[DFT-PBEsol] ordered Al0.5In0.5GaO3 (R3): average electron effective mass = 0.25 m_e
[DFT-PBE] LiBiSe2 (P4mm) (remark: doubtful): average electron effective mass = 0.14 m_e
[DFT (r2SCAN)] α-PbO2-type germanium dioxide (Pbcn): average electron effective mass = 0.25 m_e
[DFT-PBE] ordered Na0.25Li0.75H (Pmmm), under biaxial strain of -0.75% in the (100) plane: average electron effective mass = 0.38 m_e
[DFT-PBE] SrPbTi2O6 (P4/mmm), +1.5% biaxial strain in the (001) plane: average electron effective mass = 0.67 m_e
[DFT-PBE] hexagonal boron nitride, +2% (0001) biaxial strain, out-of-plane dimension fixed: average electron effective mass = 0.51 m_e
[r2SCAN+D3(BJ)] GeSSe (P3m1): average electron effective mass = 0.35 m_e
[GFN1-xTB (tight binding)] B3N2P (Imm2), uniaxial strain ε = +1.6% along [100]: average electron effective mass = 0.65 m_e